DFT results

| crystal | space group | theory | result |
|---|---|---|---|
| Sc4ZrAu5(130) surface | P4/m | r²SCAN | workfunction 3.69 eV |
| NaSiC2 | F-43m | GW (G0W0@r²SCAN) | computed energy band gap 1.95 eV |